Calculated properties

Within an optimally tuned hybrid (PBE-based), In3ClF2 in R3 is found to have a tuned amount of Fock exchange in the short range of 40.0 % and a spread of the Wannier function used for tuning of 2.56 Å².

I-42d AgInTe2 (110) with a Pm-3m Sc3InN (110) overlayer was studied in r2SCAN+rVV10, where its shortest interatomic distance across the interface equals 2.60 Å and its dipole potential step across the interface equals -1.46 eV.

Within r2SCAN+rVV10 with HSE06 band edges, a Fm-3m NaCl (110)/Cmce LaOS (201) stack is found to have a VBO (NaCl − LaOS) of -3.08 eV and a CBO (NaCl − LaOS) of 1.09 eV.

Within r2SCAN+rVV10 with HSE06 band edges, a ZrS2/WSSe heterobilayer is found to have a CBO (ZrS2 − WSSe) of -1.63 eV.